Simulation summary

Sn2Te2SSe [Cm]
functional: PW91
remark: doubtful: it includes the strain energy of another functional's geometry
E_mix (ref. Sn2S3Se and Sn2Te3Se, both Cm): 39.71 meV/atom